Calculated properties

crystal  symmetry  theory  remark  result
CrMnGeC  P63mc, no. 186  DFT-PBE  -  net spin moment 0.26 μ_B/atom
LaLu2BiO6  R3  DFT-PBE  -  density 8.54 g/cc; decomposition energy (negative if stable) 48 meV per atom; E_coh per atom 6.26 eV atom⁻¹
CsPr2CuTe4  Cmcm, no. 63  DFT-PBE  4f moments left out  net spin moment 0.00 μ_B/atom
Cs2LiScCl6  Fm-3m, no. 225  r2SCAN+rVV10  -  density 3.34 g/cc; decomposition energy (negative if stable) -21 meV per atom; E_coh per atom 3.99 eV atom⁻¹
CsAgPdCl6  F-43m, no. 216  DFT-r2SCAN  -  net spin moment 0.00 μ_B/atom
YCo4B  P6/mmm, no. 191  DFT-r2SCAN  -  density 7.53 g/cc; E_coh per atom 5.07 eV atom⁻¹
Lu3O4F  Cc, no. 9  DFT-r2SCAN  -  cell volume per atom 13.5 A^3/atom
VWO4  C2/m, no. 12  DFT-r2SCAN  -  enthalpy of formation -2.44 eV atom⁻¹
V3WMn8Al2Si2  P4/mmm, no. 123  DFT-r2SCAN  -  cell volume per atom 13.6 A^3/atom
Fe3CoB4  Pmm2, no. 25  DFT-r2SCAN  -  shear modulus of elasticity 173 GPa; modulus of elasticity 424 GPa
CsPr2Ag3Te5  Cmcm  r2SCAN+rVV10  -  bulk elastic modulus 36 GPa
La3C14  C2/m, no. 12  DFT-r2SCAN  -  density 4.71 g/cc; electronic density of states at the Fermi level N(EF) 0.25 per eV per atom